First-principles data

BaGeSe2 [Pmc21, #26] (calculated at 600 K) was studied in r²SCAN+rVV10, where its cutoff frequency for 50% of the phonon heat transport equals 41 cm⁻¹ and its cutoff frequency for 90% of the phonon heat transport equals 94 cm⁻¹.

Electrons as charge carriers in CaCd2As2 [P-3m1, #164] was studied in r²SCAN + SOC (remark: The undoped crystal's own electrons and holes change the coefficient by 10 μV/K or more up to 10¹⁸ per cm³ at 900 K, and the second set's often at heavier doping and lower temperature too. Those values hang on the gap, and on giving electrons and holes the same relaxation time. r2SCAN usually makes a gap too narrow. HSE06 gives these bands a gap of 0.87 eV), where its thermopower S with 1e+18 carriers/cm³ at 600 K equals -331 μV/K, its thermopower S with 1e+19 carriers/cm³ at 600 K equals -176 μV/K and its thermopower S with 1e+20 carriers/cm³ at 600 K equals -88 μV/K.

alpha-Bi2O2(SeO3) [Aem2] was studied in DFT (r2SCAN), where its NLO coefficient d_powder equals 1.25 pm/V, its max. d_SHG (all polarizations parallel) equals 2.11 pm/V and its Miller coefficient equals 0.023 pm/V.

Within DFT (r2SCAN), BaCaSc2F10 [I4/mmm] is found to have a one-dimensional rms displacement of Ba atoms at 0 K of 0.040 Å, a one-dimensional rms displacement of Ca atoms at 0 K of 0.045 Å, a one-dimensional rms displacement of Sc atoms at 0 K of 0.041 Å and a one-dimensional rms displacement of F atoms at 0 K of 0.061 Å.